Task: estimate the r2SCAN+rVV10 with HSE06 band edges result for an InSe/SnS2 van der Waals heterostructure (remark: this method failed a lab check: barrier for holes).
Answer: hole barrier from the lower sheet into the upper -0.906 eV